Calculated properties

compound & case & method & remark & net Cu growth per cycle (300 °C) [atoms/nm²] & net Cu growth per cycle (400 °C) [atoms/nm²] \\
\hline
two-step thermal ALD of Cu on Cu(111), with a [CuI]3 dose followed by a HCOOH dose & doses: 10 Pa for 2 s then 100 Pa for 10 s, with 5 s purges & a mean-field microkinetic model on RPBE//rev-vdW-DF2 (worse than guessing on published processes) & this model missed its lab check; growth may be false or begin too cold, as the functionals may put it too far downhill; unlimited, CVD-like growth from an endless supply of gas & 0.20 & 8.2 \\